{"compound": "thiospinel CoRh2S4", "method": "r²SCAN+rVV10", "largest atomic moment [μB]": 2.06, "magnetisation [T]": 0.00, "lead of parallel spins over the best other order [meV per magnetic atom]": -114}
{"compound": "ordered BeGe0.5Si0.5P2", "space_group": "I-4", "system": "temperature: 300", "method": "Boltzmann equation in r²SCAN", "mean lattice thermal conductivity in r2SCAN at 300 K [W/(m K)]": 76.7, "lattice thermal conductivity in its worst direction at 300 K by the Boltzmann equation in r2SCAN [W/(m K)]": 74.04, "ratio of the best direction's lattice thermal conductivity to the worst's at 300 K by the Boltzmann equation in r2SCAN": 1.05, "mean width of the phonons, as a share of their frequency, at 300 K by the Boltzmann equation in r2SCAN [%]": 0.25, "share of the lattice thermal conductivity that is tunnelling between modes at 300 K by the Boltzmann equation in r2SCAN [%]": 0.10}
{"compound": "MnTi3Cl8", "space_group": "P-3m1", "method": "r²SCAN+U+rVV10", "formation energy [eV/atom]": -1.82}
{"compound": "Sc2Nb2InC3", "space_group": "P6_3/mmc", "system": "spin-orbit: if heavy", "method": "DFT (r2SCAN)", "resistivity at 300 K of a square wire 8 nm wide in r2SCAN, with any correction for spin-orbit coupling [μΩ cm]": 26.9}
{"compound": "Cu3GeTa2NbO11", "space_group": "C2/c", "system": "temperature: 300", "method": "hybrid DFT (HSE06)", "lattice thermal conductivity along c at 300 K by the Boltzmann equation in HSE06 [W/(m K)]": 2.75}
{"compound": "K8SnBi4", "space_group": "Fd-3m", "system": "temperature: 300", "method": "Boltzmann equation in r²SCAN+rVV10", "mean lattice thermal conductivity at 300 K by the Boltzmann equation in r2SCAN [W/(m K)]": 0.70, "lattice thermal conductivity in its worst direction at 300 K by the Boltzmann equation in r2SCAN [W/(m K)]": 0.70, "ratio of the best direction's lattice thermal conductivity to the worst's at 300 K by the Boltzmann equation in r2SCAN": 1.00, "mean width of the phonons, as a share of their frequency, in r2SCAN with dispersion forces at 300 K [%]": 2.7, "share of the lattice thermal conductivity that is tunnelling between modes in r2SCAN with dispersion forces at 300 K [%]": 16}
{"compound": "FeF3", "space_group": "P6322", "system": "wavelength: 193", "method": "hybrid DFT (HSE06)", "refractive index at 193 nm on HSE06's bands": 2.19, "birefringence at 193 nm on HSE06's bands": 0.000}
{"compound": "CuTcO4(100) surface", "space_group": "I-4", "method": "r²SCAN+U", "surface energy [J/m2]": 0.17}
{"compound": "LuYO2S", "space_group": "P3m1", "method": "DFT (r2SCAN)", "bulk modulus [GPa]": 131}
{"compound": "B2O3", "space_group": "Pbcn", "observed": "B2O3 (amorphous): density 1.85 g/cm³ (annealed glass); B2O3 (phase not stated): cohesive energy 748.81 kcal/mol, or 6.4943 eV per atom (single crystal, 0 K)", "method": "DFT (r2SCAN)", "density [g/cm³]": 3.09, "energy above competing phases [meV/atom]": 23, "cohesive energy [eV/atom]": 6.70}
{"compound": "BiGaO2", "space_group": "R-3m", "method": "DFT (r2SCAN)", "density [g/cm³]": 8.92, "energy above competing phases [meV/atom]": 211, "cohesive energy [eV/atom]": 4.08, "states at Fermi level [per eV per atom]": 0.12}
{"compound": "PmPd7As2", "space_group": "Fm-3m", "method": "a learned potential, quasi-harmonic to first order, on a structure that the potential relaxed and DFT didn't", "thermal expansion along c at 300 K by a learned potential [10⁻⁶/K]": 14.9}
{"compound": "Ca4Bi6O13", "space_group": "Amm2", "method": "DFT (r2SCAN)", "bulk modulus [GPa]": 64}
{"compound": "LaAlN2", "space_group": "Pna2_1", "method": "DFT (r2SCAN)", "electronic permittivity": 6.33, "lowest optical vibration at Γ [cm⁻¹]": -6, "highest vibration at Γ, with the longitudinal shift [cm⁻¹]": 788}
{"compound": "PrNi2Pd2Al", "space_group": "Cmmm", "method": "DFT (r2SCAN)", "density [g/cm³]": 8.51, "energy above competing phases [meV/atom]": 36, "states at Fermi level [per eV per atom]": 0.33}
{"compound": "Cu2HgSiTe4", "space_group": "I-4", "method": "Boltzmann equation in r²SCAN", "share of the lattice thermal conductivity that is tunnelling between modes at 300 K by the Boltzmann equation in r2SCAN [%]": 3.92, "ratio of the best direction's lattice thermal conductivity to the worst's at 300 K by the Boltzmann equation in r2SCAN": 1.18, "lattice thermal conductivity in its worst direction at 300 K by the Boltzmann equation in r2SCAN [W/(m K)]": 1.64, "mean width of the phonons, as a share of their frequency, at 300 K by the Boltzmann equation in r2SCAN [%]": 2.74, "mean lattice thermal conductivity at 300 K by the Boltzmann equation in r2SCAN [W/(m K)]": 1.84}
{"compound": "BaW6Br3Cl11(11-20) surface", "space_group": "R3", "method": "DFT (r2SCAN)", "surface energy [J/m2]": 0.19}
{"compound": "AlSbO4", "space_group": "P2_1/c", "method": "r²SCAN, quasi-harmonic to first order", "mean linear thermal expansion at 300 K by r2SCAN [10⁻⁶/K]": 5.1, "mean linear thermal expansion from 300 to 1000 K by r2SCAN [10⁻⁶/K]": 6.8, "mean Grüneisen parameter at 300 K by r2SCAN": 1.13, "thermal pressure coefficient at 300 K by r2SCAN [MPa/K]": 3.11}
{"compound": "HfSe4", "space_group": "P21/m", "method": "rev-vdW-DF2", "formation energy [eV/atom]": -0.79}
{"compound": "PbCdTe2", "space_group": "P-42_1m", "method": "hybrid DFT (HSE06)", "theoretical band gap [eV]": 0.62}
{"compound": "NaBiW2O8", "space_group": "P-1", "method": "r²SCAN+rVV10", "bulk modulus [GPa]": 67}
{"compound": "CdZnSn2GeTe5", "space_group": "R3m", "method": "DFT (r2SCAN)", "shear modulus [GPa]": 20, "Young's modulus [GPa]": 50}
{"compound": "NaTlS", "space_group": "Pnma", "system": "(001) surface", "method": "DFT-PBEsol", "ionization energy [eV]": 3.91}
{"compound": "RbErSbF7", "space_group": "P-1", "method": "r²SCAN+rVV10", "formation energy [eV/atom]": -3.43}